DFT results

| Formula | Symmetry | Case | Theory | Result |
|---|---|---|---|---|
| Zr4TeSe | C2/m | - | r2SCAN | average distance between Te and its 6 nearest neighbours 2.899 angstrom |
| Sn2Bi2Te3Se3 | Pm | 1 + 1 superlattice | r2SCAN+rVV10 | average distance between Te and its 6 nearest neighbours 3.267 angstrom; average distance between Se and its 6 nearest neighbours 3.245 angstrom |
| orthorhombic ordered Sn3Te0.5Se0.5 | Pmmm, No. 47 | (1,1) superlattice | PBEsol | average distance between Te and its 6 nearest neighbours 3.094 angstrom |